{"compound": "orthorhombic In3SbS2", "space_group": "Immm", "system": "(011) slab", "method": "r²SCAN", "remark": "on (011), O next to In, H to S, at a higher saddle than the lowest, with the bond at 1.48 Å", "r2SCAN transition-state energy for H2O dissociation [eV]": 0.453}